{"compound": "GaBP₂", "space_group": "#156", "method": "TM", "cell volume per atom [A^3/atom]": 15.5}